BN (F-43m): calculated and measured properties

### Density
| source | value | notes |
|---|---|---|
| r2SCAN | 3.5 g/cm³ | calculated |
| LDA | 3.579 g/cm³ | calculated |
| HSE06+D3 | 3.59 g/cm³ | calculated |
| r²SCAN+D4 | 3.52 g/cm³ | calculated |
| r²SCAN+rVV10 | 3.51 g/cm³ | calculated |
| PBE | 3.461 g/cm³ | calculated |
| HSEsol | 3.58 g/cm³ | calculated |
| PBEsol | 3.511 g/cm³ | calculated |
| HSE06 | 3.54 g/cm³ | calculated |
| rev-vdW-DF2 | 3.474 g/cm³ | calculated |
| vdW-DF-cx | 3.48 g/cm³ | calculated |
| r²SCANh | 3.53 g/cm³ | calculated |
| expt. | 3.45 g/cm³ | zincblende, experimental, not X-ray |
| expt. | 3.48 g/cm³ | cubic, theoretical full density |

### C12
| source | value | notes |
|---|---|---|
| LDA | 180.7 GPa | calculated |
| r2SCAN | 176.1 GPa | calculated |
| HSE06+D3 | 192 GPa | calculated |
| r²SCAN0 | 189 GPa | calculated |
| revPBE | 161 GPa | calculated |
| vdW-DF-cx | 175 GPa | calculated |
| PBEsol | 182.4 GPa | calculated |
| HSE06 | 186 GPa | calculated |
| optB88-vdW | 166 GPa | calculated |
| r²SCAN+D4 | 180 GPa | calculated |
| PBE0 | 186 GPa | calculated |
| PET-MAD-S 1.6 (machine-learned potential) | 180.7 GPa | calculated |
| vdW-DF3-opt2 | 175 GPa | calculated |
| PBE | 169 GPa | calculated |
| expt. | 190 GPa | cubic (c-BN) |

### Poisson's ratio
| source | value | notes |
|---|---|---|
| PBE0 | 0.119 | calculated |
| LDA | 0.117 | calculated |
| PBE+D3 | 0.117 | calculated |
| r2SCAN | 0.117 | calculated |
| PBEsol | 0.123 | calculated |
| HSE06 | 0.119 | calculated |
| HSE06+D3 | 0.119 | calculated |
| vdW-DF2 | 0.109 | calculated |
| optB86b-vdW | 0.119 | calculated |
| optB88-vdW | 0.117 | calculated |
| BEEF-vdW | 0.113 | calculated |
| vdW-DF-cx | 0.121 | calculated |
| PBE | 0.118 | calculated |
| LAK | 0.105 | calculated |
| expt. | 0.15 | cubic |
| expt. | 0.121 | cubic, 298 K, isotropic aggregate average from single-crystal elastic constants |